{"compound": "H_i in a melt-quenched a-InGaZnO4 model, dT/dt = -270 K/ps during the quench", "system": "168-atom sample no. 3", "method": "HISS + transition-state theory with r2SCAN prefactors", "remark": "a learned potential made the glass; the activation energy is too high, to judge by measurements", "activation energy for defect diffusion (charge +1, 100–400 °C) [eV]": 1.66, "log10 of the pre-exponential factor of the diffusion coefficient in cm²/s, q = +1, from 100 to 400 °C": -1.2}